{"compound": "Rh3AgZn4", "space_group": "P4/mmm, No. 123", "method": "r2SCAN meta-GGA", "principal component of the electric field gradient at the silver site [×10²¹ V/m²]": 0.61, "EFG asymmetry parameter η at the Ag site": 0.00, "principal component of the electric field gradient at the zinc site [×10²¹ V/m²]": -1.82, "EFG asymmetry parameter η at the Zn site": 0.67, "absolute value of eQV_zz/h at the zinc nucleus [MHz]": 5.38, "frequency of the uppermost Zn NQR line [MHz]": 1.50}